{"formula": "CuSn2S4", "sg": "Fd-3m", "xc": "r²SCAN", "interband contribution to ε_2 at 3 eV": 5.7, "interband contribution to ε_2 at 5 eV": 10}
{"formula": "Y3Zn3Ga8", "sg": "Immm, orthorhombic", "xc": "r²SCAN", "interband contribution to ε_2 at 3 eV": 22, "interband contribution to ε_2 at 5 eV": 7.0}
{"formula": "Ag7Zn3", "sg": "C2/m, monoclinic", "xc": "r²SCAN", "interband contribution to ε_2 at 0.5 eV": 91, "interband contribution to ε_2 at 0.75 eV": 24, "interband contribution to ε_2 at 1 eV": 10, "interband contribution to ε_2 at 1.25 eV": 6.1, "interband contribution to ε_2 at 1.5 eV": 3.9, "interband contribution to ε_2 at 2 eV": 3.1}
{"formula": "Zr4AuC2Bi", "sg": "P-6m2, hexagonal", "xc": "r²SCAN", "interband contribution to ε_2 at 3 eV": 13, "interband contribution to ε_2 at 5 eV": 9.7}
{"formula": "CuAu7", "sg": "Fm-3m, cubic", "xc": "r²SCAN", "interband contribution to ε_2 at 0.5 eV": 16, "interband contribution to ε_2 at 0.75 eV": 4.5, "interband contribution to ε_2 at 1 eV": 1.9, "interband contribution to ε_2 at 1.25 eV": 0.88, "interband contribution to ε_2 at 1.5 eV": 0.49, "interband contribution to ε_2 at 2 eV": 2.7}
{"formula": "Sr2Ag4SnSb3", "sg": "P-4m2, tetragonal", "xc": "r2SCAN+rVV10", "interband contribution to ε_2 at 3 eV": 15, "interband contribution to ε_2 at 5 eV": 5.7}
{"formula": "CaLa3S4", "sg": "Pm-3m, cubic", "xc": "r2SCAN+rVV10", "interband contribution to ε_2 at 0.5 eV": 6.6, "interband contribution to ε_2 at 0.75 eV": 6.2, "interband contribution to ε_2 at 1 eV": 1.5, "interband contribution to ε_2 at 1.25 eV": 0.99, "interband contribution to ε_2 at 1.5 eV": 0.97, "interband contribution to ε_2 at 2 eV": 1.3}
{"formula": "Ca2Pd3PtAs4", "sg": "P-4m2, tetragonal", "xc": "r²SCAN", "interband contribution to ε_2 at 3 eV": 8.0, "interband contribution to ε_2 at 5 eV": 6.6}
{"formula": "Ca2Ni6SiB", "sg": "R-3m", "xc": "r²SCAN", "interband contribution to ε_2 at 3 eV": 8.8, "interband contribution to ε_2 at 5 eV": 4.8}
{"formula": "Y3Au2Ga4", "sg": "C2/m, monoclinic", "xc": "r²SCAN", "interband contribution to ε_2 at 0.5 eV": 53, "interband contribution to ε_2 at 0.75 eV": 29, "interband contribution to ε_2 at 1 eV": 31, "interband contribution to ε_2 at 1.25 eV": 34, "interband contribution to ε_2 at 1.5 eV": 29, "interband contribution to ε_2 at 2 eV": 19}
{"formula": "YScPdZn", "sg": "P4mm, tetragonal", "xc": "r²SCAN", "interband contribution to ε_2 at 0.5 eV": 61, "interband contribution to ε_2 at 0.75 eV": 38, "interband contribution to ε_2 at 1 eV": 33, "interband contribution to ε_2 at 1.25 eV": 22, "interband contribution to ε_2 at 1.5 eV": 16, "interband contribution to ε_2 at 2 eV": 9.4}
{"formula": "Ti2V2Co", "sg": "I4/mmm, tetragonal", "xc": "r²SCAN", "interband contribution to ε_2 at 3 eV": 19, "interband contribution to ε_2 at 5 eV": 8.9}